| compound | space group | system | functional | remark | result |
|---|---|---|---|---|---|
| a-InGaZnO (In:Ga:Zn = 3:1:1) | - | O atom (neighbours In at 2.01 Å (which has 5 O), In at 2.08 Å (6 O), In at 2.16 Å (5 O); 2.69 Å from the defect) at an O vacancy (charge +2; the missing O was bonded to 2 In and 2 Zn; nearest metals Zn at 2.2 Å, In at 2.4 Å, In at 2.5 Å, Zn at 2.7 Å and Ga at 3.4 Å) | r2SCAN ΔSCF | not checked against measurements; a learned potential made the glass; without the cell's charged background, about 0.2 eV higher per unit of positive charge | core-level O 1s binding-energy shift (relative to its element's mean in the defect-free film) -0.18 eV |
| (O₂)_i in a-InGaZnO₄ (3 K/ps quench) | - | at a site beside a void where it rests at charge 0 as a triplet O2 molecule, with O bonded to Zn at 2.43 Å, and O bonded to no metal | r²SCAN | a learned potential made the glass; not checked against measurements, and a related check on crystals missed; one site in one model; includes a lasting rearrangement of the glass | effective correlation energy U 0.04 eV |
| bare copper(111) | - | reaction C2H3O2* + H2 → AcOH + H* at a full inhibitor layer of acetic acid (bound by AcOH → C2H3O2* + ½ H2; 6.7 per nm²), 1.48 nm² cell, gas at 10 Pa | transition-state theory on optB88-vdW//r2SCAN+rVV10 | r2SCAN+rVV10 missed its lab check on layers' densities and losses; a higher saddle may lie on the way; other bonds change too | Arrhenius activation energy of the reaction from the adsorbed state (250 °C) 0.77 eV; log10 of the rate constant of the reaction from the adsorbed state in s⁻¹ (250 °C) 4.2; log10 of the reverse rate constant in s⁻¹ (250 °C) 8.2; log10 of the reaction probability per collision (250 °C) -10.4 |
| the reaction IrCp(CO)2* → Ir(cyclo[CCHCHCHCH])(CO)2* + H* on Ir(111) | - | - | RPBE//rev-vdW-DF2 | this method puts whole depositions too far uphill | reaction energy (each species adsorbed separately) -0.31 eV |
| one N atom replacing one O atom in amorphous In-Ga oxide (In:Ga atomic ratio 2:1) | - | at an O site originally bonded to Ga at 1.83 Å, In at 2.11 Å, In at 2.19 Å, Fermi level at the conduction band minimum, against ½N2 and ½O2 | r²SCAN | a learned potential made the glass; not checked against measurements, and a related check on crystals missed; a single hole may be bound too weakly; one site in one model | formation energy (charge 0) 4.59 eV |
| NH₂/NH₃-terminated AlN(0001) (3:1 ratio, all surface Al atoms capped) | - | band of the torsion of NH2 bonded to Al (mixed with the wag of NH2 bonded to Al; the higher in wavenumber of 2 such; one mode per cell), 1.0 nm² cell | GGA-PBEsol | not checked against measurements; the slab has an unscreened polarization field | infrared intensity (per cell, field normal to the surface) 0.0 km/mol |
| 4H-SiC | P63mc | Sc on Si's site next to interstitial H, 4H polytype, charge 0, Cs symmetry, local vibrational mode: the 2nd highest of 4, a bend or wag of H across its bond to C | r²SCAN | - | harmonic wavenumber 1019 cm-1 |
| tetragonal GeO₂ | - | V_O-V_O associate, in its lowest form at each charge | HSE06 | not checked against measurements | transition level above valence band (+2/+1) 3.03 eV; pressure coefficient of the transition level's height above the valence band (+2/+1) 15 meV/GPa; pressure coefficient of the transition level's depth below the conduction band (+2/+1) 38 meV/GPa |
| loss of H⁺ from gas-phase SiH₃Br⁺ leaving neutral SiH₂Br | - | - | ωB97M-V//ωB97X-D3(BJ) | not checked against measurements | dissociation energy at 0 K 6.86 eV |
| hcp Ru(0001) / 4 atomic planes of hcp Ti(0001) / hcp Ru(0001) junction | - | listed from the bottom up, matched at 16:13:16 surface cells, strained by up to 1.5%, each crystal's close-packed rows turned from the last one's by 14° then 14° | LAK + Landauer transport | the same calculation in r2SCAN missed its lab check on sharp joins of pure metals; an idealized interface | specific resistance 1.90 fΩ m²; mean electron reflection probability 76.2 %; Landauer conductance per area 0.4007 ×10¹⁵ S/m² |
| TiN | Fm-3m | Ag on Ti's site | r²SCAN | - | Bader charge of Ag 0.55 e; magnetic moment of Ag 0.0 μB; relaxation volume 6.1 Å³; shortest Ag-N distance 2.28 Å |
| S occupying Ni sites at the coincidence-lattice interface of NiAl(110) against Ta-terminated TaN(0001) (WC structure) | - | one solute atom per 1.51 nm², matched at 13:20 surface cells, rotated by 16.1°, TaN strained by 1.5% and -0.6% | RPBE | the same calculation in r2SCAN missed its lab check; an idealized interface, with no sites tried inside the TaN; the conductor would break within itself first | Rice-Wang change in the work of separation per solute atom (negative if embrittling) (solute on the TaN fracture surface) -3.15 eV |